Simulation summary

r²SCAN run on Tl2SrPb2Se4 (No. 12), constrained to the Cs2SrPb2Se4 lattice finished: average nearest-neighbor distance = 2.935 Å, Tl-site bond length averaged over the 14 nearest neighbours = 4.154 Å
r²SCAN run on RbCN (Pmmn), on the lattice of KCN finished: average nearest-neighbor distance = 1.737 Å, Rb-site bond length averaged over the 8 nearest neighbours = 3.029 Å